HISS predicts that an indium substitutional on aluminum in Al1 Mo1 W2 (space group P4₂/mmc, #131) (substitution level 1/8) has a density of states within about 0.4 eV of the Fermi energy of 0.313 states/eV per atom.

GGA-PBEsol predicts that a neutral vacancy on the nickel sublattice (next to 2 Co, 3 Ni and 6 Si) in Co3 Ni3 Si4 (space group Pmm2, #25) (supercell size: 30 atoms) has a density of states within about 0.4 eV of the Fermi energy of 0.740 states/eV per atom, a spin polarization ratio near the Fermi energy of -17.22 %, a M_tot per cell of 3.656 μ_B and a largest atomic spin magnetic moment of 0.722 μ_B.

r²SCAN gives a neutral carbon interstitial in Co1 Fe1 Sb2 Ti2 (space group I4̄2d, #122) (supercell size: 24 atoms) a density of states within about 0.4 eV of the Fermi energy of 0.258 states/eV per atom, a M_tot per cell of 0.000 μ_B and a largest atomic spin magnetic moment of 0.272 μ_B.

HSE predicts that a neutral vacancy on the barium sublattice in Ag4 Ba2 Ge3 Sn1 (space group P4̄m2, #115) (supercell size: 30 atoms) has a density of states within about 0.4 eV of the Fermi energy of 0.442 states/eV per atom.